Computed values

| formula | space group | method | remark | formation energy [eV per atom] |
|---|---|---|---|---|
| C1 Ru2 | Pnnm | OFR2 | - | 0.28 |
| Hg1 Mg4 O6 Zn1 | C2/m | DFT-r2SCAN | - | -2.19 |
| Al2 Co1 Ni3 | P2/m | AM05 | doubtful: it includes the strain energy of another functional's geometry | -0.41 |
| InAlAsSb | P-4m2 | SCAN | doubtful: it includes the strain energy of another functional's geometry | -0.28 |